Simulation summary

InP, Fe_In, spin-polarized, total moment 5 μB at charge state 0 and 4 μB at charge state -1 by DD-r2SCAN (remark: this level is far from its measurements; such barriers missed their lab check, and real ones can be far lower) → classical electron-capture energy barrier from the crossing of the configuration-coordinate curves, initial charge 0 0.70 eV, electron capture barrier from Marcus theory (initial charge state 0) 0.69 eV, classical barrier for hole capture at charge state -1 (configuration-coordinate diagram) 1.25 eV, Marcus hole-capture barrier, q = -1 1.15 eV
Mg-Si co-doped wurtzite GaN with 16.7% Mg and 16.7% Si on the cation sites, (0001) film, -2% epitaxial strain, one Ga₃₂Mg₈Si₈N₄₈ SQS supercell, single-domain state by r2SCAN (remark: the same calculation in r2SCAN+rVV10 missed its lab check) → substrate-clamped piezoelectric constant d33,f in the out-of-plane direction 1.43 pm/V
Sn(NMe2)4 adsorbed on amorphous SiO2 with 4.1 OH per nm², coverage 0.69 per nm², intact by r2SCAN+rVV10 (remark: one small patch, and a learned potential made the glass; the surface is metastable, as it has a lower form; at best metastable, as a reacted form is lower in r2SCAN+rVV10) → E_def(surface) 0.69 eV, adsorbate deformation energy 0.17 eV, interaction energy between the distorted adsorbate and distorted surface -2.46 eV, non-local van der Waals contribution to the adsorption energy -0.57 eV
SiC (space group P6₃mc), 4H structure, compressive strain applied along [21̄1̄0], other strain components free to relax by r2SCAN → relative volume change at 12% compressive strain -9.5 %, relative volume change at 14% compressive strain -11.2 %, relative volume change at 16% compressive strain -12.9 %
a-In–Ga–Zn–O with cation ratio In:Ga:Zn = 10:1:1, Zn atom (bonded to 4 O; 1.94 Å from the defect) at an O vacancy (charge +2; the missing O was bonded to 2 In, 1 Ga and 1 Zn; nearest metals Zn at 1.9 Å, In at 2.3 Å, In at 2.5 Å, Ga at 2.5 Å and Ga at 3.6 Å) by r2SCAN (remark: not checked against measurements; a learned potential made the glass; without the cell's charged background, about 0.2 eV higher per unit of positive charge; with the core hole its sign may differ) → initial-state Zn 1s core-level binding energy shift relative to the Zn average in the defect-free film 0.67 eV, initial-state Zn 1s core-level shift (CLS) from the same atom's binding energy in the pristine structure 0.64 eV
zinc-blende Ge₀.₅Si₀.₅ (space group F4̄3m), C_Si, ordered cell, neutral defect by PBEsol (partly with r2SCAN force constants) + T-matrix and Boltzmann transport (remark: the same calculation in r2SCAN missed its lab check; the real, disordered material conducts heat much less well) → 300 K lattice thermal conductivity at a defect density of 1E17 cm-3 109 W/mK, 300 K lattice thermal conductivity at a defect density of 1E18 cm-3 108 W/mK, 300 K lattice thermal conductivity at a defect density of 1E19 cm-3 103 W/mK, lattice thermal conductivity (LTC) with 1 × 10^20 defects/cm^3 at T = 300 K 77.8 W/mK, κ_lat(300 K) at a defect concentration of 1×10²¹ cm⁻³ 41.0 W/mK
dissociation of adsorbed RhCl₃ into adsorbed RhCl₂ and Cl on Rh(111) by rev-vdW-DF2 (remark: it probably has a faster way to split; the saddle is mainly another motion than the bond's breaking) → Rh-Cl bond length in the transition state (breaking bond) 2.40 Å, magnitude of the imaginary frequency at the transition state in the rigid-slab approximation 29 cm⁻¹, transition-state net Bader charge of the adsorbate -0.67 e, ZPE difference between transition state and initial state 0.01 eV
amorphous In-Ga-Zn oxide (In:Ga:Zn = 3:1:2), In atom (bonded to 5 O; 2.70 Å from the defect) at interstitial H (charge +1; as a hydroxyl; nearest metals Zn at 2.4 Å, In at 2.7 Å, In at 2.7 Å, In at 2.7 Å and Ga at 3.4 Å) by r2SCAN (remark: not checked against measurements; a learned potential made the glass; without the cell's charged background, about 0.2 eV higher per unit of positive charge; with the core hole its sign may differ) → initial-state In 1s core-level binding energy shift relative to the In average in the defect-free film 0.32 eV, initial-state In 1s core-level shift (CLS) from the same atom's binding energy in the pristine structure 0.12 eV
amorphous In-Ga-Zn oxide (In:Ga:Zn = 1:1:2), O atom (bonded to 2 In and 3 Zn; to 2 In and 2 Zn without the defect; 3.08 Å from the defect) at an O vacancy holding one H (charge +1; as H on metal; the missing O was bonded to 1 In and 2 Zn; nearest metals Zn at 1.8 Å, In at 2.0 Å, Zn at 2.8 Å, Zn at 2.9 Å and Zn at 3.0 Å) by LAK on r2SCAN geometries (remark: such values missed their lab check; a learned potential made the glass) → electric quadrupole coupling constant C_Q of the O-17 nucleus 2.07 MHz
reaction in which water, assisted by HF, cleaves the B–F bond of [B(OH)₂F-F]⁻ in aqueous solution, 3 additional explicit water molecules, 1 M etchant, dissociative pathway by DLPNO-CCSD(T)/CBS//B3LYP-D4 plus ωB97M-V/SMD solvation (remark: this method missed its lab check) → free energy of activation ΔG_act (25 °C, max. rise from reactants or any prior minimum) 70.1 kJ mol⁻¹, log10 k (Eyring, per bond, k in s⁻¹, 25 °C, 1 M etchant) 0.5
a-TiO₂ with a surface OH coverage of 4.1 per nm², reaction [C5H7O2]* + HfCl4 → Cl* + [C5H7O2]HfCl3* at a full inhibitor layer of acetylacetone (enol) (bound by Hacac + OH* → C5H7O2* + H2O; 2.0 per nm²), less one molecule per cell,, A = 1.46 nm² per cell by optB88-vdW//r2SCAN+rVV10 (remark: not checked against measurements; one patch of a glass that a learned potential made) → reaction energy from the separated reactants to the adsorbed products -1.20 eV
reaction Ta((CH3)3CNH)(NH3)* → Ta((CH3)3CN)(NH3)* + H* on N-terminated ε-TaN(10-11) by harmonic transition-state theory on optB88-vdW//rev-vdW-DF2 (remark: the same calculation in rev-vdW-DF2 missed its lab check on barriers; the barrier may be too low, as DFT didn't follow the whole path) → log10 of the forward rate constant in s⁻¹ at 200 °C 6.5, log10 of the forward rate constant in s⁻¹ at 300 °C 7.8, log10 of the forward rate constant in s⁻¹ at 400 °C 8.6, lg(k_rev/s⁻¹) at 300 °C, site-normalised, unit coverages -1.1